Computed values

DFT-r2SCAN predicts that the Σ43 (335)[1-10] symmetric tilt grain boundary in fcc Cu (pulled along its normal at 0 K with the lateral lattice held, 44-site bicrystal 2.5 Å across at its narrowest with boundaries 12 Å apart, 450 eV cutoff, strain counted from the clean bicrystal's length, tension positive) (remark: the cell's two boundaries interact) has a σnn(ε = 16.5%) of 18.1 GPa.